DFT results

* InAu2BaS4 (I222, No. 23): r2SCAN+rVV10 interband ε2 (3 eV) 4.2, interband ε2 (5 eV) 6.2